Task: estimate the HSE06 hybrid DFT result for Li₅SbS₄ (space group Immm, No. 71).
Answer: theoretical energy band gap 1.89 eV